compound  case  method  Wiberg bond order between the central B and the leaving N  IAO partial charge of the central B [e]  IAO atomic charge on the departing N atom [e]
the fourth transition state in the aqueous cleavage of the B-N bond of B(NH2)2-NHB(NH2)2 (a cluster model of boron nitride) by water (helped by H3PO4)  3 further explicit waters, etchant at 1 mol/L, associative path; at this point: 3 H transfers  ωB97M-V/SMD//B3LYP-D4  0.67  0.81  -0.71